Simulation summary

Crystal  Symmetry  Method  Average volume per atom [Å^3/atom]
ScRhCuAl  F-43m  r²SCAN  14.9
Hf3SnH  No. 221  MACE-MPA-0 (machine-learned potential)  17.5
Na3WO3F3  R3  DFT-LDA  12.6
Ta2VSi2Ge  No. 65  GGA-PBEsol  14.9
ZnAg3  No. 221  GGA-PBEsol  16.0
B2Al2NAs2P  No. 1  HSE  14.1
ZrTi3Zn4  P4mm  r²SCAN  16.2
MnFePtAl  No. 216  GGA-PBEsol  12.7